Calculated properties

| Compound | System | Theory | Work function φ [eV] |
|---|---|---|---|
| AuBi | slab cut parallel to the (110) plane, about 10 Å thick, with Ag for the outermost Au | HISS+SOC | 4.2 |
| BaIr2Sn2 | slab cut parallel to the (010) plane, about 12 Å thick (on the ordered crystal's own axes), with Ge for the outermost Sn | PBEsol | 3.8 |